Simulation summary

formula; space group; functional; volume [Å³ per atom]
Lu7AgGe4O20; P1, No. 1; r2SCAN meta-GGA; 13.4